DFT results

crystal  space group  theory  ΔE relative to the Cm configuration [meV per atom]
Sn$_2$S$_3$Se  C2/m, #12  MACE-MPA-0+D3(BJ) (machine-learned potential)  -2.637